DFT results

crystal  symmetry  theory  remark  heat of formation [eV/atom]
Th3P4-type Hf3N4  -  PET-OMat-S (machine-learned potential)  -  -1.7
HfPt2In  P4/mmm, No. 123  SOGGA  -  -0.8
CaYAg2Ga4  Amm2, No. 38  LDA  doubtful: it includes the strain energy of another functional's geometry  -0.5
SrCaZn2Sn2  P3m1, No. 156  BEEF-vdW  -  -0.5
CsRbCaFI3  Imm2  LDA  -  -2.3
Ru2PdSi2  P4/mbm, No. 127  SevenNet-0 (machine-learned potential)  -  -0.6
Ag4Se3  I41/amd, No. 141  N12  -  0.1
Al3BSb4  R3m, No. 160  r²SCAN  -  0.0
Zr3S4Te2  P3m1, No. 156  LDA  doubtful: it includes the strain energy of another functional's geometry  -1.4
Mn3Co4Pb  I4/mmm  PET-OMat-S (machine-learned potential)  -  0.1
AuTe2S  Cm  HSE06  -  0.1
CaNi2Ga  P63/mmc, No. 194  r2SCAN+rVV10  -  -0.4
Sr3ZnGe3Si2  P-62m, No. 189  PBEsol+D3(BJ)  -  -0.4
TaAgGa2  P4/mmm, No. 123  OFR2  -  0.0
ordered Zr0.5Ti0.5Si  Pmc21, No. 26  r²SCAN  -  -0.9
Nb3VO10  Pm  r2SCAN+D3(BJ)-ATM  -  -2.7
YSc3Cu4  P4/mmm, No. 123  HSE06  doubtful: it includes the strain energy of another functional's geometry  -0.3
Ba4AsSe2Br  P2/m  PBEsol  -  -1.8
TiZr5N6  P4/mmm, No. 123  OFR2  -  -2.0
Zr2PtPdGe2  P-6m2, No. 187  HSE06  doubtful: it includes the strain energy of another functional's geometry  -0.9
Sc6YBiO12  R-3  HSE06  -  -3.3
MoVSe2Te2  P3m1, No. 156  LDA  doubtful: it includes the strain energy of another functional's geometry  -0.5
RhNiCd2  P4/mmm, No. 123  HSE06  -  -0.1
GaAlB3N5  R3m, No. 160  PET-MAD-S 1.6 (machine-learned potential)  -  -0.9
Sn4HgPbS2Te4  Cm, No. 8  N12  -  -0.2
ZrTi2Si6  C222, No. 21  MS1  -  -0.4
Na2AgAuSe2  P-6m2, No. 187  MACE-MPA-0 (machine-learned potential)  -  -0.6
Ga4AlInN2As4  P1, No. 1  r²SCAN  -  -0.3
InSb3STe5  Cm, No. 8  r2SCAN+D3(BJ)  -  -0.2
Tl3OI  Pm-3m  revTPSS  -  -0.4
Cr2MoFe  R-3m  AM05  doubtful: it includes the strain energy of another functional's geometry  0.2
scheelite LaNbO4  -  LDA  doubtful: it includes the strain energy of another functional's geometry  -3.5